- PbSi3C3Sn [Pm], +2% biaxial strain in the (001) plane: mBEEF computed band gap 0.00 eV